Relaxed structures from a DFT study of these cases:
- Sn on Ga's site with added H near the interface of amorphous HfO2 on amorphous InGaZnO4
- Sn on Ga's site near the interface of amorphous HfO2 on amorphous InGaZnO4

They can include metastable forms and reference structures, such as a clean host or a free molecule. Learned potentials proposed many of the starting structures, and made any amorphous part.

A periodic cell (Ga19Hf40In20O160SnZn20, net moment 1 μB), relaxed in r2SCAN:
260
Lattice="11 0 0 0 11 0 0 0 26.3517" pbc="T T T"
O 7.919 1.044 0.041
O 6.078 8.393 0.074
In 1.75 9.323 0.212
O 4.385 5.709 0.429
O 5.221 0.077 0.453
Ga 0.862 4.34 0.712
O 3.453 8.266 0.664
O 10.37 5.582 0.84
In 9.576 2.13 0.909
Zn 5.263 2.013 1.002
O 0.235 7.95 1.108
O 7.642 9.759 1.513
Zn 6.998 7.487 1.561
O 7.191 5.41 1.679
In 4.866 9.554 1.804
In 9.716 9.558 1.84
O 0.774 10.277 1.83
In 1.903 1.028 1.912
O 0.763 2.826 1.969
O 1.846 5.363 1.973
Zn 7.299 0.58 2.051
O 3.682 2.131 2.187
Ga 9.009 5.484 2.197
In 3.651 6.586 2.206
O 6.667 2.399 2.349
O 8.802 7.433 2.273
Ga 0.668 6.769 2.47
O 9.306 0.788 2.601
O 9.237 3.634 2.628
Zn 2.961 3.764 2.843
O 5.381 7.725 2.756
O 3.228 10.425 2.824
Zn 6.227 4.179 2.897
O 2.008 7.811 3.129
O 5.856 10.841 3.347
O 4.533 4.842 3.428
O 10.47 5.907 3.609
Ga 1.645 9.599 3.563
Zn 4.251 0.919 3.714
In 0.111 3.827 3.786
Zn 8.165 2.422 3.869
O 10.357 9.245 3.9
O 1.251 0.576 4.078
O 2.01 3.957 4.534
O 7.689 5.923 4.529
In 9.126 7.567 4.484
In 10.204 0.332 4.558
In 5.808 7.114 4.71
Ga 6.841 10.332 4.783
O 3.691 6.748 4.906
O 7.294 8.604 4.939
O 6.763 3.213 5.037
O 8.165 0.64 5.15
O 10.173 2.561 5.124
O 3.736 1.719 5.383
O 2.09 9.381 5.434
In 3.676 4.724 5.511
Ga 7.277 4.744 5.897
In 2.038 0.573 6.081
Zn 5.426 2.118 6.09
Ga 3.016 7.929 6.093
O 5.948 0.062 6.234
O 5.648 5.542 6.28
O 9.94 7.447 6.429
O 10.982 10.704 6.434
O 4.761 8.433 6.656
Zn 0.416 8.747 6.662
Ga 10.612 2.939 6.882
Ga 7.722 0.889 7.023
O 0.123 4.663 7.184
O 1.834 7.311 7.341
O 8.358 4.77 7.387
Ga 9.797 5.955 7.449
Ga 4.893 10.102 7.42
O 3.299 4.316 7.518
O 0.991 1.852 7.58
Zn 5.629 6.948 7.641
O 6.479 2.146 7.73
O 9.178 2.071 7.71
O 3.181 10.741 7.729
O 8.486 10.431 7.833
Zn 1.753 5.471 7.988
In 10.356 0.262 8.389
O 7.226 7.196 8.641
O 0.667 9.464 8.693
O 5.854 10.357 8.918
Zn 2.114 2.297 9.022
In 7.831 3.3 8.982
O 4.533 6.355 9.083
Ga 4.263 4.452 9.183
O 10.409 6.391 9.178
In 7.598 9.143 9.161
Ga 2.402 9.988 9.264
Zn 5.505 1.264 9.441
O 3.959 2.613 9.549
Ga 10.963 8.11 9.738
O 6.133 4.424 9.96
O 2.434 5.288 9.98
O 3.676 8.863 9.975
O 1.981 0.391 10.323
O 9.795 0.824 10.28
Ga 3.233 7.032 10.318
O 9.347 8.685 10.297
O 7.089 1.886 10.432
In 6.373 6.544 10.501
O 9.131 3.847 10.559
Ga 9.703 5.58 10.696
O 1.362 2.756 10.825
O 1.435 7.756 10.82
O 6.559 8.754 11.037
O 4.832 0.493 11.146
Ga 4.913 9.678 11.212
Zn 0.392 0.975 11.287
In 3.31 1.783 11.544
In 8.137 0.498 11.631
Ga 1.73 4.399 11.552
O 8.246 6.304 11.559
Zn 6.685 3.305 11.736
O 4.548 6.655 11.67
O 0.075 5.229 11.884
O 3.472 3.913 12.156
In 8.748 8.307 12.354
In 9.769 3.268 12.549
O 9.583 10.18 12.476
Sn 1.365 8.5 12.783
Ga 4.426 5.291 12.862
O 4.174 9.274 12.891
O 7.968 2.19 12.977
O 10.881 1.6 13.094
O 6.163 4.547 13.13
O 6.817 10.755 13.202
O 10.622 7.562 13.274
O 2.718 1.07 13.402
O 2.213 6.746 13.42
O 1.207 3.945 13.634
Zn 7.72 5.857 13.683
O 7.38 7.727 13.742
Zn 5.938 8.946 13.789
O 9.439 4.734 13.977
Zn 10.249 10.841 14.039
Hf 0.362 5.783 14.115
Zn 3.424 10.422 14.235
Hf 1.442 2.161 14.489
Hf 7.157 1.055 14.691
O 4.343 5.645 14.706
O 1.928 8.928 14.804
O 5.502 2.353 15.141
O 8.762 0.01 15.347
Hf 3.177 7.299 15.302
O 0.516 0.302 15.444
Hf 5.684 4.33 15.419
O 4.878 8.423 15.457
O 7.367 5.29 15.633
O 8.354 2.529 15.749
O 1.754 5.828 15.795
O 2.815 2.696 15.92
O 0.045 2.792 15.93
O 10.3 6.087 15.87
O 5.914 10.944 15.911
O 3.16 10.893 16.107
Hf 9.197 4.373 16.154
Hf 9.831 1.244 16.537
Hf 4.442 1.333 16.631
Hf 1.293 9.819 16.731
O 7.568 7.899 16.938
Hf 6.015 9.18 17.049
O 10.833 8.316 17.137
O 2.469 7.962 17.166
O 5.409 4.418 17.358
Hf 0.656 6.479 17.411
Hf 1.728 3.371 17.545
O 10.893 4.399 17.639
O 10.316 10.664 17.764
O 8.331 4.701 17.942
O 5.161 7.569 18.043
O 5.861 1.608 18.082
Hf 9.036 8.753 18.134
Hf 6.795 6.176 18.153
O 9.261 1.996 18.325
O 3.444 2.342 18.34
O 7.566 10.165 18.329
O 2.11 10.34 18.424
O 2.123 5.189 18.55
O 4.908 10.126 18.576
O 0.959 2.015 18.737
Hf 3.526 8.588 19.045
Hf 5.241 3.329 19.188
Hf 9.821 3.785 19.276
O 10.602 6.222 19.304
O 8.151 7.235 19.269
Hf 6.298 0.343 19.731
Hf 9.838 0.459 19.659
O 5.839 5.377 19.722
O 1.671 7.827 19.711
Hf 2.575 0.886 19.755
O 10.015 9.168 19.912
O 6.841 2.585 20.223
O 4.571 1.331 20.427
Hf 1.386 5.822 20.36
O 8.626 4.782 20.497
O 8.157 0.124 20.731
O 0.587 0.249 20.693
O 0.396 4.11 20.722
O 4.263 7.674 20.694
O 2.987 9.983 20.657
O 9.726 2.231 20.772
O 4.161 3.894 20.803
Hf 9.274 6.647 20.931
Hf 0.811 9.172 21.068
O 2.288 2.089 21.416
O 6.017 9.989 21.461
Hf 4.68 5.781 21.586
Hf 7.569 3.611 21.791
O 0.155 7.078 21.752
Hf 0.395 2.322 21.903
O 7.974 7.846 21.873
O 2.55 5.969 21.976
Hf 4.151 2.389 22.338
O 6.514 5.26 22.285
Hf 4.203 9.264 22.277
Hf 7.929 9.807 22.335
O 10.123 9.598 22.535
O 2.103 8.713 22.62
O 8.938 5.583 22.841
O 4.037 0.266 22.853
O 6.191 2.476 22.907
O 5.11 7.423 23.107
O 4.164 4.331 23.216
O 8.772 2.89 23.265
Hf 1.539 6.983 23.45
O 0.619 0.86 23.455
O 0.446 3.455 23.548
Hf 7.255 6.757 23.571
O 8.537 0.15 23.951
O 7.284 8.808 24.074
O 3.29 2.163 24.316
Hf 9.699 4.436 24.375
Hf 10.409 10.444 24.359
O 3.981 9.293 24.519
O 6.143 0.33 24.558
Hf 7.357 1.995 24.572
O 0.093 6.045 24.582
O 2.949 6.352 24.701
Hf 4.148 0.271 24.875
O 5.905 5.856 24.886
O 0.62 8.647 24.873
Hf 1.221 2.067 25.015
Hf 3.997 4.347 25.18
O 8.502 6.383 25.232
Hf 4.582 7.42 25.314
O 8.225 3.63 25.597
O 5.567 3.079 25.754
Hf 7.272 10.026 25.77
O 10.824 0.788 25.921
O 10.737 3.317 25.924
Hf 10.165 7.296 25.856
O 9.311 9.271 25.881
O 2.253 3.705 26.014
O 2.404 0.402 26.11
Zn 6.804 4.797 26.249

A periodic cell (Ga19Hf40In20O160SnZn20, charge +1), relaxed in r2SCAN:
260
Lattice="11 0 0 0 11 0 0 0 26.3517" pbc="T T T"
O 7.918 1.06 0.048
O 6.061 8.404 0.08
In 1.729 9.339 0.223
O 4.373 5.711 0.416
O 5.215 0.084 0.465
Ga 0.831 4.34 0.714
O 3.436 8.279 0.656
O 10.341 5.576 0.814
In 9.586 2.105 0.93
Zn 5.245 2.019 1.008
O 0.217 7.944 1.126
O 7.633 9.762 1.516
Zn 6.971 7.481 1.559
O 7.171 5.41 1.666
In 4.856 9.557 1.813
In 1.897 1.029 1.929
In 9.7 9.539 1.859
O 0.762 10.274 1.856
O 0.734 2.815 1.966
O 1.82 5.362 1.983
Zn 7.279 0.574 2.073
O 3.667 2.146 2.209
Ga 8.993 5.476 2.177
In 3.624 6.593 2.164
O 8.769 7.421 2.287
O 6.634 2.387 2.376
Ga 0.658 6.781 2.502
O 9.282 0.788 2.629
O 9.216 3.631 2.62
O 5.343 7.713 2.758
O 3.225 10.435 2.839
Zn 2.958 3.789 2.851
Zn 6.212 4.178 2.877
O 2.014 7.81 3.151
O 5.844 10.825 3.376
O 4.539 4.868 3.454
O 10.449 5.899 3.607
Ga 1.661 9.601 3.586
Zn 4.255 0.936 3.728
In 0.088 3.82 3.781
Zn 8.156 2.406 3.875
O 10.318 9.218 3.921
O 1.24 0.551 4.104
O 1.99 3.936 4.539
O 7.653 5.87 4.546
In 9.073 7.541 4.492
In 10.181 0.306 4.567
In 5.756 7.014 4.684
Ga 6.793 10.274 4.824
O 3.651 6.696 5
O 7.22 8.535 4.964
O 10.14 2.546 5.112
O 6.775 3.149 5.083
O 8.139 0.568 5.179
O 3.727 1.731 5.409
In 3.649 4.659 5.549
O 2.088 9.365 5.477
Ga 7.262 4.692 5.924
In 2.03 0.556 6.104
Zn 5.433 2.07 6.117
Ga 3.004 7.91 6.163
O 5.911 0.018 6.285
O 5.62 5.466 6.323
O 9.925 7.428 6.427
O 10.963 10.701 6.444
Zn 0.381 8.746 6.648
O 4.729 8.422 6.73
Ga 10.59 2.915 6.865
Ga 7.703 0.842 7.035
O 0.109 4.639 7.179
O 8.349 4.756 7.417
Ga 9.789 5.939 7.449
O 1.807 7.31 7.411
Ga 4.851 10.081 7.502
O 0.982 1.849 7.581
O 3.221 4.188 7.579
Zn 5.691 6.946 7.623
O 9.167 2.044 7.704
O 6.484 2.108 7.769
O 3.16 10.815 7.825
O 8.469 10.394 7.87
Zn 1.716 5.473 7.999
In 10.327 0.257 8.392
Zn 2.251 2.631 8.741
O 7.242 7.19 8.694
O 0.647 9.482 8.689
In 7.856 3.258 9.011
O 4.566 6.274 9.013
O 5.862 10.327 8.976
Ga 4.344 4.413 9.211
O 10.46 6.382 9.171
In 7.606 9.129 9.235
Ga 2.355 9.998 9.319
Zn 5.522 1.236 9.463
O 4.016 2.58 9.561
Ga 0.004 8.1 9.726
O 3.71 8.806 9.774
O 2.433 5.267 9.941
O 6.182 4.417 9.984
Ga 3.276 6.991 10.184
O 9.717 0.822 10.276
O 9.394 8.662 10.322
O 7.057 1.9 10.492
O 9.215 3.804 10.537
In 6.408 6.522 10.548
O 1.446 2.668 10.668
Ga 9.771 5.535 10.678
O 1.523 7.812 10.793
O 1.929 10.998 10.77
O 6.487 8.72 11.108
Ga 4.833 9.613 11.095
O 4.826 0.426 11.159
Zn 0.342 0.979 11.216
In 3.246 1.665 11.503
Ga 1.762 4.311 11.485
O 8.329 6.28 11.56
O 4.534 6.65 11.609
In 8.069 0.476 11.658
Zn 6.572 3.31 11.768
O 0.162 5.216 11.858
O 3.493 3.9 12.116
In 9.018 8.235 12.381
O 9.528 10.21 12.506
In 9.726 3.235 12.551
O 3.645 9.264 12.618
Sn 1.824 8.348 12.721
Ga 4.275 5.367 12.905
O 7.928 2.184 13.003
O 10.918 1.618 13.06
O 6.106 4.612 13.114
O 10.957 7.642 13.19
O 6.727 10.775 13.242
O 2.458 6.569 13.413
O 2.823 1.086 13.468
O 1.268 3.93 13.637
Zn 7.735 5.828 13.623
O 7.622 7.726 13.764
O 9.509 4.743 13.938
Zn 6.258 8.997 13.853
Zn 10.252 10.877 14.032
Hf 0.457 5.76 14.087
Zn 3.5 10.388 14.261
Hf 1.475 2.143 14.483
Hf 7.152 1.105 14.724
O 2.002 8.86 14.729
O 4.417 5.681 14.786
O 5.495 2.366 15.149
O 4.931 8.565 15.243
O 8.759 0.043 15.347
O 0.531 0.292 15.421
Hf 5.747 4.337 15.401
Hf 3.281 7.307 15.408
O 7.422 5.313 15.575
O 8.355 2.567 15.745
O 1.793 5.858 15.79
O 10.345 6.11 15.802
O 2.813 2.693 15.937
O 0.063 2.793 15.924
O 5.921 10.983 15.935
Hf 9.229 4.406 16.125
O 3.18 10.865 16.122
Hf 9.838 1.268 16.538
Hf 4.424 1.357 16.64
Hf 1.292 9.834 16.732
O 7.549 7.93 16.924
O 10.824 8.335 17.121
Hf 6.019 9.235 17.053
O 2.457 8.009 17.167
O 5.471 4.434 17.344
Hf 0.645 6.495 17.39
Hf 1.724 3.389 17.546
O 10.889 4.431 17.61
O 10.32 10.69 17.756
O 8.342 4.756 17.901
O 5.076 7.574 17.87
O 5.842 1.624 18.087
Hf 6.79 6.19 18.127
Hf 9.031 8.774 18.131
O 9.252 2.023 18.312
O 7.548 10.18 18.311
O 3.437 2.371 18.35
O 2.087 10.379 18.418
O 2.111 5.221 18.536
O 4.918 10.122 18.595
O 0.942 2.05 18.741
Hf 3.507 8.616 19.047
Hf 5.245 3.358 19.185
Hf 9.817 3.814 19.263
O 10.587 6.248 19.28
O 8.131 7.265 19.258
Hf 6.288 0.37 19.748
Hf 9.835 0.49 19.657
O 5.815 5.428 19.693
O 1.656 7.859 19.705
Hf 2.561 0.919 19.772
O 10.004 9.201 19.899
O 6.833 2.612 20.224
O 4.56 1.346 20.433
Hf 1.373 5.854 20.351
O 8.594 4.801 20.456
O 8.153 0.142 20.724
O 0.577 0.277 20.696
O 0.375 4.145 20.713
O 4.271 7.698 20.659
O 2.976 10.01 20.65
O 9.714 2.265 20.761
O 4.166 3.915 20.797
Hf 9.258 6.654 20.916
Hf 0.791 9.197 21.073
O 2.275 2.123 21.423
O 6.012 10.012 21.463
Hf 4.671 5.805 21.576
O 0.138 7.095 21.738
Hf 7.584 3.632 21.8
Hf 0.377 2.353 21.913
O 7.978 7.859 21.872
O 2.543 5.997 21.96
Hf 4.149 2.413 22.341
O 6.501 5.276 22.266
Hf 4.193 9.293 22.276
Hf 7.923 9.82 22.337
O 10.119 9.612 22.531
O 2.093 8.732 22.613
O 8.917 5.556 22.812
O 4.029 0.288 22.856
O 6.197 2.501 22.909
O 5.09 7.441 23.088
O 4.151 4.349 23.21
O 8.794 2.88 23.259
Hf 1.53 6.998 23.444
O 0.599 0.881 23.455
O 0.453 3.48 23.554
Hf 7.245 6.767 23.561
O 8.529 0.154 23.955
O 7.262 8.822 24.069
O 3.281 2.183 24.321
Hf 9.688 4.449 24.377
Hf 10.402 10.451 24.363
O 3.98 9.313 24.509
O 6.135 0.349 24.569
Hf 7.364 2.003 24.568
O 0.082 6.06 24.567
O 2.937 6.369 24.695
Hf 4.143 0.289 24.882
O 5.895 5.882 24.875
O 0.614 8.657 24.877
Hf 1.211 2.074 25.019
Hf 3.968 4.353 25.174
O 8.503 6.404 25.2
Hf 4.572 7.439 25.297
O 8.186 3.663 25.558
O 5.536 3.095 25.767
Hf 7.264 10.035 25.775
O 10.829 0.774 25.93
O 10.707 3.304 25.921
Hf 10.159 7.304 25.851
O 9.3 9.274 25.881
O 2.226 3.72 26.016
O 2.403 0.415 26.123
Zn 6.76 4.798 26.241

A periodic cell (Ga19HHf40In20O160SnZn20, charge +2), relaxed in r2SCAN:
261
Lattice="11 0 0 0 11 0 0 0 26.3517" pbc="T T T"
O 7.946 1.07 0.066
O 6.083 8.42 0.122
In 1.733 9.312 0.302
O 4.444 5.737 0.434
O 5.207 0.135 0.532
Ga 0.842 4.346 0.736
O 3.476 8.286 0.68
O 10.342 5.586 0.836
In 9.595 2.135 0.944
Zn 5.246 2.086 1.037
O 0.192 7.96 1.151
O 7.651 9.799 1.526
O 7.186 5.439 1.634
Zn 6.96 7.491 1.607
In 4.866 9.584 1.859
In 9.705 9.557 1.896
O 0.772 10.275 1.937
In 1.903 1.032 1.959
O 0.74 2.833 2.008
O 1.825 5.38 1.998
Zn 7.276 0.622 2.051
O 3.654 2.172 2.218
Ga 8.992 5.511 2.196
In 3.642 6.604 2.181
O 8.771 7.46 2.293
O 6.617 2.44 2.415
Ga 0.67 6.802 2.518
O 9.272 0.835 2.641
O 9.211 3.671 2.645
O 5.345 7.746 2.811
Zn 2.919 3.789 2.899
Zn 6.198 4.264 2.868
O 3.249 10.447 2.933
O 2.035 7.844 3.116
O 5.877 10.876 3.397
O 4.502 4.902 3.451
O 10.446 5.952 3.629
Zn 4.303 0.996 3.725
Ga 1.685 9.606 3.66
In 0.078 3.884 3.8
Zn 8.104 2.491 3.889
O 10.259 9.299 4.004
O 1.26 0.581 4.147
In 10.165 0.429 4.544
O 7.616 5.966 4.498
In 9.034 7.591 4.485
O 1.965 3.966 4.601
In 5.694 7.19 4.79
Ga 6.822 10.373 4.862
O 7.225 8.632 5.024
O 10.135 2.63 5.146
O 6.742 3.266 5.092
O 3.576 6.747 5.057
O 8.14 0.67 5.251
O 3.757 1.894 5.346
In 3.701 4.702 5.524
O 1.879 9.219 5.555
Ga 7.241 4.822 5.892
In 2.006 0.885 6.091
Zn 5.407 2.187 6.157
O 5.924 0.085 6.333
O 5.642 5.642 6.342
Ga 2.928 7.9 6.286
O 9.922 7.519 6.423
Zn 0.141 9.009 6.482
O 10.917 10.956 6.459
O 4.695 8.464 6.749
Ga 10.539 3.011 6.9
Ga 7.668 0.94 7.103
O 0.028 4.751 7.192
O 8.293 4.895 7.408
O 3.409 4.266 7.539
Ga 9.735 6.065 7.486
Ga 4.82 10.148 7.481
O 0.994 2.056 7.64
O 3.101 10.841 7.572
Zn 5.619 6.998 7.744
O 6.424 2.208 7.776
O 9.129 2.161 7.768
O 2.103 7.159 7.79
Zn 1.729 5.172 7.928
O 8.389 10.564 8.108
In 10.328 0.397 8.421
O 0.521 9.494 8.586
O 7.156 7.369 8.808
In 7.743 3.425 8.955
Ga 2.247 10.108 9.066
O 5.653 10.433 9.079
Zn 2.035 2.321 9.237
O 4.539 6.385 9.246
O 10.195 6.538 9.228
Ga 4.239 4.465 9.277
In 7.466 9.281 9.442
Zn 5.43 1.343 9.581
Ga 2.836 7.153 9.574
O 3.538 8.934 9.643
O 3.947 2.647 9.69
Ga 10.821 8.219 9.745
O 2.385 5.258 9.898
O 6.105 4.455 10.037
O 2.099 0.501 10.185
O 10.115 0.887 10.367
O 7.102 1.928 10.367
O 8.967 3.907 10.619
In 6.287 6.572 10.601
O 9.362 8.969 10.57
Ga 9.598 5.627 10.737
O 1.359 7.815 10.686
Ga 4.607 9.773 11.009
O 1.413 2.84 11.059
O 6.258 8.858 11.237
In 8.372 0.717 11.41
O 4.894 0.545 11.464
Zn 0.711 0.874 11.504
Ga 1.806 4.621 11.61
O 8.198 6.438 11.587
H 10.771 9.717 11.744
In 3.381 1.92 11.765
Zn 6.72 3.392 11.76
O 10.983 5.164 11.859
O 4.898 6.753 12.128
O 3.508 3.984 12.233
O 0.446 9.977 12.4
In 9.913 3.306 12.498
O 3.447 9.272 12.464
In 8.791 8.28 12.573
Sn 1.658 8.251 12.7
O 7.859 2.133 12.927
O 8.433 10.328 12.894
O 10.638 1.48 13.049
O 2.188 6.252 12.952
Ga 4.33 5.344 13.085
O 10.726 7.543 13.219
Zn 5.664 8.164 13.243
O 6.155 4.476 13.3
O 2.464 1.01 13.409
O 0.916 3.812 13.782
Zn 7.631 5.801 13.773
O 9.286 4.704 13.938
O 7.397 7.671 13.931
Zn 10.047 10.782 13.918
Hf 0.322 5.752 14.081
Zn 3.304 10.277 14.179
Hf 7.073 1.225 14.616
Hf 1.143 1.987 14.571
O 2.033 8.644 14.722
O 5.206 2.19 14.787
O 4.4 5.582 14.94
O 4.796 8.575 14.929
O 0.336 0.112 15.421
O 8.519 0.078 15.391
Hf 5.758 4.073 15.425
O 10.323 2.486 15.625
O 1.734 5.981 15.627
O 7.588 2.799 15.697
Hf 3.395 7.25 15.685
O 5.846 10.957 15.746
O 10.226 5.982 15.821
O 7.26 5.362 15.926
O 2.422 2.447 16.026
Hf 9.245 4.178 16.026
O 3.138 10.772 16.063
Hf 4.385 1.344 16.541
Hf 9.696 0.916 16.703
Hf 5.869 9.134 16.679
Hf 1.326 9.791 16.769
O 4.697 3.55 17.022
O 7.517 8.125 17.049
O 10.73 8.268 17.096
Hf 0.604 6.395 17.305
O 4.668 7.578 17.306
O 2.239 7.943 17.28
O 0.196 4.2 17.352
Hf 2.091 3.428 17.751
O 8.757 4.697 17.887
Hf 7.322 6.074 17.895
O 10.706 10.67 17.895
O 5.844 1.352 18.035
Hf 9.149 8.837 18.213
O 9.409 2.04 18.325
O 3.447 2.006 18.425
O 2.315 10.312 18.419
O 8.19 10.628 18.397
O 2.249 5.329 18.483
O 5.287 9.745 18.575
O 6.064 5.003 18.846
O 1.045 2.326 19.033
Hf 3.501 8.499 18.977
Hf 5.326 3.128 19.078
Hf 10.235 3.77 19.224
O 10.78 6.056 19.249
O 8.392 7.204 19.213
Hf 6.37 0.233 19.749
Hf 9.785 0.49 19.746
O 1.586 7.987 19.77
Hf 2.644 0.778 19.859
O 9.999 9.219 20.009
O 6.942 2.463 20.145
O 3.937 6.96 20.23
Hf 1.631 6.005 20.337
O 8.8 4.674 20.387
O 4.689 1.223 20.477
O 3.257 9.873 20.645
O 0.665 0.224 20.698
O 4.375 3.865 20.74
O 9.829 2.272 20.804
O 0.594 4.231 20.828
O 8.161 0.152 20.916
Hf 9.401 6.515 20.914
Hf 0.746 9.195 21.181
O 2.426 2.049 21.5
O 6.063 9.845 21.459
Hf 7.714 3.532 21.673
Hf 4.578 5.688 21.744
O 0.2 7.083 21.757
Hf 0.532 2.42 21.893
O 8.105 7.774 21.851
O 6.56 5.244 22.041
O 2.505 5.872 22.146
Hf 4.271 2.355 22.357
Hf 4.251 9.365 22.381
Hf 7.983 9.722 22.38
O 2.156 8.727 22.645
O 10.155 9.558 22.617
O 8.954 5.479 22.78
O 4.128 0.29 22.926
O 6.295 2.483 22.887
O 5.06 7.42 22.942
O 8.855 2.837 23.248
O 4.187 4.27 23.246
O 0.642 0.87 23.484
Hf 7.285 6.69 23.465
Hf 1.549 7.001 23.509
O 0.518 3.461 23.593
O 8.548 0.087 24.012
O 7.228 8.74 24.067
O 3.329 2.148 24.38
Hf 9.729 4.409 24.362
Hf 10.451 10.456 24.419
Hf 7.433 1.976 24.545
O 6.165 0.347 24.622
O 0.099 6.048 24.596
O 4.045 9.317 24.562
O 2.984 6.382 24.748
O 5.9 5.882 24.799
O 0.64 8.654 24.931
Hf 4.177 0.301 24.987
Hf 1.246 2.063 25.038
O 8.518 6.369 25.144
Hf 3.983 4.359 25.228
Hf 4.626 7.451 25.325
O 8.218 3.644 25.543
O 5.553 3.139 25.8
Hf 7.311 10.018 25.782
O 10.737 3.307 25.942
Hf 10.148 7.284 25.864
O 9.309 9.251 25.894
O 10.858 0.777 25.977
O 2.257 3.72 26.062
O 2.418 0.379 26.186
Zn 6.812 4.826 26.194
